[DFT (PBEsol)] NiPdMn2 (space group I4/mmm) (remark: not the ground state): DOS within ~0.4 eV of EF = 0.614 states/eV per atom, near-EF spin polarization = -29.91 %, highest phonon frequency at q = 0 for the cell used in the calculation = 245.9 1/cm, maximum site-projected spin moment = 3.668 μB, ħω_p (directional average) = 5.811 eV, basal-plane Drude plasma energy ħω_p = 5.213 eV
[r2SCAN+D4] NaCdGa2 (space group #225): DOS within ~0.4 eV of EF = 0.383 states/eV per atom
[r2SCAN+D3(BJ)] WMo3Te8 (space group Pm): DOS within ~0.4 eV of EF = 0.274 states/eV per atom
[DFT (PBEsol)] ordered W0.75Mo0.25Si2 (space group #65), Fe_W (site 1 of 2), 1/9 substitution: DOS within ~0.4 eV of EF = 0.150 states/eV per atom, near-EF spin polarization = 3.03 %, M_tot per cell = 1.739 μB, maximum site-projected spin moment = 1.373 μB